Computed values

Within r2SCAN+rVV10, the etch step Cl2(g) → Cl (on a further Ge) + Cl (on a further Si), with the surface's Si-Ge parted (the first reaction of Cl2 near the Si-Ge dimer bond of (*Ge)2(*GeH)SiH) on Si₀.₅Ge₀.₅(100)-(2×1), with one H on each dimer atom (initial bond lengths at one Ge site: Ge–H 1.54 Å, Ge–Si 2.40, 2.41, 2.44 Å, cell area 1.22 nm²) (remark: one random arrangement of the alloy) is found to have a Cl-Cl distance at the transition state (a bond that the reaction breaks) of 2.26 Å and a lower bound on the transition state's imaginary frequency of 119 cm-1.
Within r2SCAN+rVV10, the etch step Cl2(g) → Cl (held as an anion, near the surface but with no covalent bond to it) + Cl (on a further Si and a further Si), with the surface's Si-Si parted (the first reaction of Cl2 near the Si-Si back bond of (*Si)SiCl3; once the site has reacted with 2 Cl2) on Si(100)-(2×1), with one Cl on each dimer atom (1.18 nm² cell) (remark: includes the strain of a crowded layer) is found to have a Cl-Cl distance at the transition state (a bond that the reaction breaks) of 2.16 Å and a lower bound on the transition state's imaginary frequency of 127 cm-1.
The etch step Cl2(g) → Cl (on 1 O and 1 Ti) + Cl (on 1 Ti) (Cl2 breaking its Cl-Cl bond) on bare TiO₂-terminated tetragonal SrTiO₃(001) (A = 1.21 nm² per surface cell) was studied in r2SCAN+rVV10, where its Cl-Cl distance at the transition state (a bond that the reaction breaks) equals 2.20 Å and its lower bound on the transition state's imaginary frequency equals 68 cm-1.